Task: estimate the GGA-PBEsol result for the band of the symmetric Si-C stretch of CH3 bonded to Si (mixed with the symmetric Si-O stretch of O bonded to two Si; rock of CH3 bonded to Si; one mode per cell) at the reacting site after the step O-H* + SiMe3(NMe2) → O-SiMe3* + HNMe2 on Si(100)-(2×1) with coadsorbed OH and H (one pair per dimer, all OH along one edge of the dimer row) (computational cell 1.2 nm² in area) (remark: not checked against measurements; the product may have lower forms).
Answer: IIR per cell (E ⊥ surface) 0.6 km/mol

Q: What does RPBE ΔSCF on r2SCAN+rVV10 geometries give for a surface Mo atom (bonded to H, O and 10 Mo, and to O of the adsorbate; 1.1 Å below the adsorbate-free surface's top heavy atom) beside the adsorbed product of the step MeOH → OMe* + H* (MeOH dissociates at a bond to H) on Mo(110) slab with a p(2×1) array of O adatoms in threefold-coordinated hollows (½ monolayer) (coverage 0.89 × 10¹⁴ cm⁻²) (remark: the product may have lower forms)?
A: The Mo 3d5/2 core-electron binding energy (CEBE) from EF on a scale anchored to one measured line is 228.19 eV and the binding energy offset of the molybdenum 3d5/2 photoemission peak from the substrate's own peak is 0.29 eV.

Task: estimate the transition-state theory on r2SCAN+rVV10 result for H2O adsorbed on a full inhibitor layer of aniline (bound by aniline + OH* → C6H6N* + H2O; 4.2 per nm²) on Cu₂O(100) with 5.6 bridging OH/nm² (model of native copper oxide) (1.43 nm² of surface per supercell) (remark: this method missed its lab check on layers' densities and losses).
Answer: Arrhenius desorption activation energy of the intact molecule at 250 °C 0.33 eV, lg(A/s⁻¹) for desorption of the undissociated molecule, T = 250 °C 15.9, log10 of the rate constant for non-dissociative desorption in s⁻¹ at 150 °C 11.9 and log10 of the rate constant for non-dissociative desorption in s⁻¹ at 250 °C 12.7

Task: estimate the transition-state theory with Eckart tunneling on PW6B95-D3(BJ)//ωB97X-D3(BJ) result for the homogeneous gas reaction in which IrCl(CO)₃ oxidatively adds SiH₄ to afford IrH(SiH₃)Cl(CO)₃ (remark: the same calculation in ωB97M-V missed its lab check on rates; may be far slower at low pressure).
Answer: log₁₀[k∞(100 °C)/(cm³ molec⁻¹ s⁻¹)] -15.8, log₁₀[k∞(200 °C)/(cm³ molec⁻¹ s⁻¹)] -15.2, log₁₀[k∞(300 °C)/(cm³ molec⁻¹ s⁻¹)] -14.8 and log₁₀[k∞(400 °C)/(cm³ molec⁻¹ s⁻¹)] -14.4

Q: What does rev-vdW-DF2 give for Sb in place of one Ti atom 1.3 Å below the Al-terminated γ-TiAl(110) surface (indices of the four-atom cell) (remark: this method missed its lab check on pure metals)?
A: The ΔE for host + SbH₃(g) → host with Sb in place of one Ti + 3/2 H₂(g) + Ti(s) is -1.49 eV and the segregation energy E_seg with respect to the same type of site at a depth of 4.2 Å (negative if this site is favoured) is -1.02 eV.

Task: estimate the PBEsol on r2SCAN+rVV10 geometries result for rutile-type TiO₂ with 2 substitutional Al on the Ti sublattice and 1 vacancy on the O sublattice per 8-formula-unit cell (most stable configuration found, (101)-oriented film at 50% of the strain needed to lattice-match RuO₂, P1 symmetry, axes of the ideal rutile cell) (remark: not checked against measurements).
Answer: mean Z*aa(O) -2.56 e, average Born effective charge of O along the b axis -2.53 e and ⟨Z*cc⟩ of O -3.02 e

Q: What does HSE06 on r2SCAN geometries give for an In atom (with a share of the trapped electrons; neighbours O at 2.11, 2.21 and 2.39 Å; nearest metal Ga at 2.97 Å; 1.5 Å from the defect) at an O vacancy (charge 0; the missing O was bonded to 1 In, 1 Ga and 2 Zn; nearest metals In at 1.5 Å, Ga at 1.8 Å, Zn at 2.2 Å, Zn at 2.7 Å and Ga at 3.5 Å) in amorphous InGaZnO4 (cooled at 3 K/ps) (remark: such values missed their lab check, which had only other elements; a learned potential made the glass; includes a lasting rearrangement of the glass)?
A: The ¹¹⁵In NQCC (C_Q) is -499 MHz and the electric-field-gradient (EFG) asymmetry η is 0.42.

Q: What does RPBE//rev-vdW-DF2 give for the reaction AlClF2* → AlF2* + Cl* on Al-terminated RuAl(100)?
A: The Ea from the adsorbed reactant is 0.94 eV and the TS energy vs. gas-phase reactant is -1.16 eV.